Computed values

formula  system  theory  remark  nuclear quadrupole interaction constant C_Q(¹¹⁵In) [MHz]
melt-quenched amorphous InGaZnO4 (quench rate 3 K/ps)  In atom (bonded to 5 O; 3.44 Å from the defect) at an O vacancy holding two H (charge 0; as two H on metals; the missing O was bonded to 3 In and 1 Zn; nearest metals Zn at 1.9 Å, In at 2.2 Å, In at 2.2 Å, In at 2.3 Å and Ga at 3.1 Å)  HSE06 on r2SCAN geometries  such values missed their lab check, which had only other elements; a learned potential made the glass  141